First-principles data

With PBE, we obtain for the (100) surface of alpha-cristobalite SiO2 (P41212) (5.1 Å film) an E_vac − E_VBM of 8.53 eV. Measurements on SiO2 (amorphous) find an ionisation energy of 9.4 eV.
Calculations on rock-salt YN(110) surface (Fm3̄m) (6.9 Å slab) with SCAN yield an E_vac − E_VBM of 2.95 eV.
With r2SCAN, we obtain for the (110) surface of galena (PbS) (Fm-3m) (8.5 Å film) an E_vac − E_VBM of 4.85 eV. In the lab, PbS (Fm-3m) shows an ionisation energy of 5 eV (photoemission threshold).
With r2SCAN, we obtain for Ag₃PS₄(100) surface (Pmn2₁) (11.3 Å slab) an E_vac − E_VBM of 5.81 eV.
With HSE06@PBE, we obtain for the (0001) surface of β-Si3N4 (P63/m) (5.9 Å film) an E_vac − E_VBM of 7.05 eV.
Calculations on the (11-20) surface of MgZnO2 (R-3m) (7.5 Å film) with PBE yield an E_vac − E_VBM of 4.75 eV.
Calculations on wurtzite BN(112̄0) surface (3.8 Å slab) with PBE yield an E_vac − E_VBM of 6.20 eV.
With PBE, we obtain for the (001) surface of carobbiite (KF) (8.1 Å slab) an E_vac − E_VBM of 5.99 eV. Experiment gives KF (Fm-3m) an ionisation energy of 10.44 eV (photoelectric threshold).
With WC, we obtain for the (11-20) surface of LaYO3 (P3m1) (3.8 Å film) an E_vac − E_VBM of 4.28 eV.
With PBE, we obtain for the (11-20) surface of Ga3AlN4 (P3m1) (4.8 Å film) an E_vac − E_VBM of 5.51 eV.
With RPBE, we obtain for Al₄SiO₈(001) surface (C2/m) (7.4 Å slab) an E_vac − E_VBM of 6.44 eV.
With LDA, we obtain for the (11-20) surface of K2ClI (R-3m) (6.8 Å film) an E_vac − E_VBM of 5.49 eV.
With HSE06, we obtain for the (001) surface of rock-salt CaTe (Fm-3m) (15.7 Å film) an E_vac − E_VBM of 5.08 eV.
Calculations on a two-dimensional structure of MoW₂S₆ (Cm) (number of layers: 2) with LDA (remark: doubtful) yield an E_vac − E_VBM of 5.63 eV.
Calculations on the (100) surface of Mg2CdO3 (C2/m) (13.2 Å film) with PBEsol yield an E_vac − E_VBM of 4.77 eV.
Calculations on BiSb(010) surface (P2₁/m) (4.5 Å slab) with PBE yield an E_vac − E_VBM of 4.23 eV.